[r2SCAN] Co6 Fe1 Ga1 in P-6m2: enthalpy of formation = 0.03 eV per atom
[r2SCAN+rVV10] Co1 Fe1 H2 O4 in Pm: G-modulus = 104 GPa, modulus of elasticity = 258 GPa
[r2SCAN] Be1 Ni1 Pd3 in P4mm: mean atomic volume = 12.6 Å^3/atom
[LDA] C4 Sc1 Ta3 in Pm-3m: enthalpy of formation = -0.77 eV per atom
[r2SCAN+D4] SOCl2 (sulfurous dichloride) in C2: net magnetic moment μ = 0.00 μB/atom
[PBE] Li1 Mn1 Ni1 Si1 in F-43m: crystallographic density Dx = 5.24 g/cc, energy relative to the most stable decomposition products = 106 meV per atom, cohesion energy = 4.00 eV per atom, density of states at the Fermi level = 0.18 per eV per atom
[r2SCAN] La2CuRuO6 in P21/c: net magnetic moment μ = 0.30 μB/atom
[r2SCAN] Ag2 Cl6 Pd1 in C2/m: crystallographic density Dx = 4.10 g/cc, cohesion energy = 2.57 eV per atom
[r2SCAN] Ca1 Ir1 O4 in P2/c: enthalpy of formation = -1.63 eV per atom
[r2SCAN] HfNiBe in P-62m: net magnetic moment μ = 0.00 μB/atom
[PBE] HgPSe3 in C2/c: crystallographic density Dx = 5.30 g/cc, energy relative to the most stable decomposition products = -11 meV per atom, cohesion energy = 2.44 eV per atom; vs experimental value: density 6.15 g/cm³ (monoclinic, calculated from X-ray cell)
[PBEsol] W2Fe3Co in P63/mmc: crystallographic density Dx = 13.97 g/cc, density of states at the Fermi level = 0.71 per eV per atom
[r2SCAN+rVV10] Cl6 Nb1 V1 in P-31m: mean atomic volume = 24.2 Å^3/atom
[HSE06] Na2SiN2 in I-42d: calculated band gap Eg = 3.45 eV
[r2SCAN+rVV10] K2ZnI4 (potassium tetraiodozincate) in Cmcm: crystallographic density Dx = 3.54 g/cc, energy relative to the most stable decomposition products = 55 meV per atom, cohesion energy = 2.55 eV per atom
[rev-vdW-DF2] Bi1 I2 Te1 Tl1 in P2_1/m: enthalpy of formation = -0.41 eV per atom